1. tetragonal Zr₈Mo (I4/mmm, no. 139): vdW-DF-cx (remark: doubtful: it includes the strain energy of another functional's geometry) ΔE_f 0.05 eV atom⁻¹
2. rhombohedral ScTi₂CrO₆ (R3, no. 146): HSE06 hybrid DFT (remark: doubtful: it includes the strain energy of another functional's geometry) ΔE_f -3.06 eV atom⁻¹
3. C10H10F6IN2P (C2/m): r2SCAN+rVV10+SOC ΔE_f -0.73 eV atom⁻¹
4. monoclinic Ba₂Pt₂Au₂BiAsSn₂ (Pm, no. 6): DFT (PBEsol) ΔE_f -0.72 eV atom⁻¹